Simulation summary

Q: What does r²SCAN give for antimony impurity atoms dissolved in AlRh (Pm3̄m) (chemical-potential range limited by precipitation of the pure elements or by vacancies forming spontaneously, without other compounds as competing phases) (remark: this method missed its lab check; may not be converged with the cell's size; this route is in doubt)?
A: The equilibrium activation energy of diffusion by Rh vacancies, from its most stable site (Rh-rich) is 9.09 eV and the equilibrium activation energy of diffusion by Rh vacancies, from its most stable site (Al-rich) is 3.74 eV.

Q: What does r²SCAN give for ruthenium impurity atoms dissolved in RhSi (Pnma) (chemical-potential range limited by precipitation of the pure elements or by vacancies forming spontaneously, without other compounds as competing phases) (remark: this method missed its lab check)?
A: The equilibrium activation energy of diffusion by Rh vacancies, from its most stable site (Rh-rich) is 5.75 eV and the equilibrium activation energy of diffusion by Rh vacancies, from its most stable site (Si-rich) is 4.06 eV.